Simulation summary

Calculations on the (10-10) hexagonal La3Pd2NiSn3 surface [P-62m] (6.6 Å film) with GGA-PBEsol yield a surface formation energy of 1.21 J m-2.